{"formula": "YCu2ScO4", "sg": "P-3m1", "xc": "r²SCAN", "shear elastic modulus [GPa]": 39.8, "Young's modulus (Y) [GPa]": 109, "Poisson coefficient": 0.37, "ρ [g/cc]": 4.80, "modulus of hydrostatic compression [GPa]": 131, "Ranganathan–Ostoja-Starzewski anisotropy index": 3.2}
{"formula": "BaSr2Ca10", "sg": "Fmmm", "xc": "r²SCAN", "shear elastic modulus [GPa]": 7.1, "Young's modulus (Y) [GPa]": 18.4, "Poisson coefficient": 0.29, "ρ [g/cc]": 1.84, "modulus of hydrostatic compression [GPa]": 14.3, "Ranganathan–Ostoja-Starzewski anisotropy index": 0.24}
{"formula": "Tm2Rh3Ge5", "sg": "C2/c", "xc": "r²SCAN", "shear elastic modulus [GPa]": 29.9, "Young's modulus (Y) [GPa]": 83.9, "Poisson coefficient": 0.40, "ρ [g/cc]": 9.63, "modulus of hydrostatic compression [GPa]": 138, "Ranganathan–Ostoja-Starzewski anisotropy index": 8.0}
{"formula": "Y5AuIn4", "sg": "P4/mmm", "xc": "r²SCAN", "shear elastic modulus [GPa]": 27.9, "Young's modulus (Y) [GPa]": 73.5, "Poisson coefficient": 0.32, "ρ [g/cc]": 7.07, "modulus of hydrostatic compression [GPa]": 66.2, "Ranganathan–Ostoja-Starzewski anisotropy index": 2.0}
{"formula": "MnNi3", "sg": "P63/mmc", "xc": "r²SCAN", "shear elastic modulus [GPa]": 81.3, "Young's modulus (Y) [GPa]": 213, "Poisson coefficient": 0.31, "ρ [g/cc]": 8.54, "modulus of hydrostatic compression [GPa]": 184, "Ranganathan–Ostoja-Starzewski anisotropy index": 0.29}
{"formula": "BaZnGaF7", "sg": "P21/c", "xc": "r²SCAN", "shear elastic modulus [GPa]": 27.3, "Young's modulus (Y) [GPa]": 72.1, "Poisson coefficient": 0.32, "ρ [g/cc]": 5.14, "modulus of hydrostatic compression [GPa]": 65.6, "Ranganathan–Ostoja-Starzewski anisotropy index": 0.91}
{"formula": "YbPt", "sg": "Pnma", "xc": "r²SCAN", "shear elastic modulus [GPa]": 36.6, "Young's modulus (Y) [GPa]": 97.3, "Poisson coefficient": 0.33, "ρ [g/cc]": 14.1, "modulus of hydrostatic compression [GPa]": 92.9, "Ranganathan–Ostoja-Starzewski anisotropy index": 0.61}
{"formula": "Y2Pt9Al", "sg": "Cmmm", "xc": "r²SCAN", "shear elastic modulus [GPa]": 71.4, "Young's modulus (Y) [GPa]": 191, "Poisson coefficient": 0.34, "ρ [g/cc]": 15.2, "modulus of hydrostatic compression [GPa]": 195, "Ranganathan–Ostoja-Starzewski anisotropy index": 0.47}
{"formula": "CsHoS2", "sg": "P63/mmc", "xc": "r2SCAN+rVV10", "shear elastic modulus [GPa]": 29.3, "Young's modulus (Y) [GPa]": 73.2, "Poisson coefficient": 0.25, "ρ [g/cc]": 5.34, "modulus of hydrostatic compression [GPa]": 48.8, "Ranganathan–Ostoja-Starzewski anisotropy index": 0.04}
{"formula": "NiAs-type CuSn", "sg": "P63/mmc", "xc": "r²SCAN", "shear elastic modulus [GPa]": 41.8, "Young's modulus (Y) [GPa]": 109, "Poisson coefficient": 0.30, "ρ [g/cc]": 8.14, "modulus of hydrostatic compression [GPa]": 89.6, "Ranganathan–Ostoja-Starzewski anisotropy index": 0.78}
{"formula": "C10H18MgN12O6", "sg": "P-1", "xc": "r2SCAN+rVV10", "shear elastic modulus [GPa]": 6.5, "Young's modulus (Y) [GPa]": 18.0, "Poisson coefficient": 0.38, "ρ [g/cc]": 1.70, "modulus of hydrostatic compression [GPa]": 15.9, "Ranganathan–Ostoja-Starzewski anisotropy index": 26}
{"formula": "Ag2Al2TeSe3", "sg": "C2", "xc": "r2SCAN+rVV10", "shear elastic modulus [GPa]": 16.2, "Young's modulus (Y) [GPa]": 44.4, "Poisson coefficient": 0.37, "ρ [g/cc]": 5.13, "modulus of hydrostatic compression [GPa]": 57.3, "Ranganathan–Ostoja-Starzewski anisotropy index": 0.76}